First-principles data

Compound & Theory & Ti-N distance in the transition state (breaking bond) [Å] & Magnitude of the transition state's imaginary frequency (rigid slab) [cm-1] & Net Bader charge on the adsorbate in the transition state [e] & Zero-point correction to the forward barrier [eV] \\
\hline
Ti(NH)F* fragmentation step giving TiF* + NH* on a TiN(100) slab with an N/Ti mixed termination & rev-vdW-DF2 & 3.93 & 49 & -0.51 & -0.03 \\